Calculated properties

Y2Ir4SnGe3 (P-4m2) | r²SCAN | ε′(633 nm): 1.2 | imaginary permittivity ε″ at 633 nm: 19
CaIn4SnS8 (R3m) | r2SCAN+rVV10 | ε′(633 nm): 7.6 | imaginary permittivity ε″ at 633 nm: 0.60
LaRhAsF (P4/nmm) | r²SCAN | ε′(633 nm): 8.4 | imaginary permittivity ε″ at 633 nm: 13
Sc4Ni2Cu (R-3m) | r²SCAN | ε′(633 nm): -0.86 | imaginary permittivity ε″ at 633 nm: 11
Bi<sub>2</sub>In<sub>3</sub>Mg<sub>4</sub> (P-1, #2) | r2SCAN+rVV10 | ε′(633 nm): -26 | imaginary permittivity ε″ at 633 nm: 25
La6NiGa2 (P-62m) | r²SCAN | ε′(633 nm): -12 | imaginary permittivity ε″ at 633 nm: 23
Au<sub>5</sub>Ba<sub>2</sub>Pd<sub>5</sub> (Pmmm, #47) | r²SCAN | ε′(633 nm): 2.4 | imaginary permittivity ε″ at 633 nm: 20
Bi<sub>2</sub>SnY (P4/mmm, #123) | r2SCAN+rVV10 | ε′(633 nm): -8.3 | imaginary permittivity ε″ at 633 nm: 20
CaAg5Ga2 (Immm) | r²SCAN | ε′(633 nm): -17 | imaginary permittivity ε″ at 633 nm: 12
CuGaPd<sub>2</sub> (Fm-3m, #225) | r²SCAN | ε′(633 nm): -6.8 | imaginary permittivity ε″ at 633 nm: 11
IrPt<sub>4</sub>Sc<sub>5</sub> (P4/mmm, #123) | r²SCAN | ε′(633 nm): -7.8 | imaginary permittivity ε″ at 633 nm: 8.0
LaTh3N4 (Cmmm) | r²SCAN | ε′(633 nm): -2.3 | imaginary permittivity ε″ at 633 nm: 1.6
Zr3Co2Rh (P4/mmm) | r²SCAN | ε′(633 nm): 4.0 | imaginary permittivity ε″ at 633 nm: 17
GdPo (P-6m2, #187) | r2SCAN+rVV10 | ε′(633 nm): 9.5 | imaginary permittivity ε″ at 633 nm: 7.6
TaTe<sub>3</sub> (P2<sub>1</sub>/m, #11) | r2SCAN+rVV10 | ε′(633 nm): 5.1 | imaginary permittivity ε″ at 633 nm: 13
LiMgHf2Rh4 (R-3m) | r²SCAN | ε′(633 nm): -6.4 | imaginary permittivity ε″ at 633 nm: 11
Cu<sub>2</sub>GaSc (P6<sub>3</sub>/mmc, #194) | r²SCAN | ε′(633 nm): 5.2 | imaginary permittivity ε″ at 633 nm: 12
Ba<sub>2</sub>Ga<sub>2</sub>Rh (C2/m, #12) | r²SCAN | ε′(633 nm): -3.9 | imaginary permittivity ε″ at 633 nm: 15
Yb2Au (Pnma) | r²SCAN | ε′(633 nm): -4.4 | imaginary permittivity ε″ at 633 nm: 18
PdSi<sub>3</sub>Sr (I4mm, #107) | r²SCAN | ε′(633 nm): 0.00 | imaginary permittivity ε″ at 633 nm: 11
Ba2Ir3As4 (Fmmm) | r²SCAN | ε′(633 nm): 17 | imaginary permittivity ε″ at 633 nm: 11
Au<sub>4</sub>GeMg<sub>2</sub>Zn (R-3m, #166) | r²SCAN | ε′(633 nm): -20 | imaginary permittivity ε″ at 633 nm: 32
Fe<sub>3</sub>MnRh<sub>4</sub> (P4/mmm, #123) | r²SCAN | ε′(633 nm): 9.7 | imaginary permittivity ε″ at 633 nm: 30
Au<sub>2</sub>Co<sub>2</sub>Zr<sub>5</sub> (Cmce, #64) | r²SCAN | ε′(633 nm): -0.34 | imaginary permittivity ε″ at 633 nm: 25
Mg<sub>2</sub>Pd<sub>9</sub>Ti (P4/mmm, #123) | r²SCAN | ε′(633 nm): -10 | imaginary permittivity ε″ at 633 nm: 33
HfIr<sub>6</sub>Zr (P4/mmm, #123) | r²SCAN | ε′(633 nm): 2.8 | imaginary permittivity ε″ at 633 nm: 22
Ge<sub>5</sub>Pd<sub>3</sub>Pr<sub>2</sub> (Ibam, #72) | r²SCAN | ε′(633 nm): -1.4 | imaginary permittivity ε″ at 633 nm: 19
BiCsTl<sub>2</sub> (Pmmn, #59) | r2SCAN+rVV10 | ε′(633 nm): 7.3 | imaginary permittivity ε″ at 633 nm: 16
BiLa<sub>3</sub>N (P6<sub>3</sub>/mmc, #194) | r2SCAN+rVV10 | ε′(633 nm): 2.5 | imaginary permittivity ε″ at 633 nm: 6.9
La2Pt4In3Sn (P-4m2) | r²SCAN | ε′(633 nm): -5.9 | imaginary permittivity ε″ at 633 nm: 13
NZnZr<sub>2</sub> (Cmcm, #63) | r²SCAN | ε′(633 nm): 0.73 | imaginary permittivity ε″ at 633 nm: 24
Ge<sub>2</sub>SnSr<sub>2</sub> (Cmmm, #65) | r²SCAN | ε′(633 nm): -0.37 | imaginary permittivity ε″ at 633 nm: 13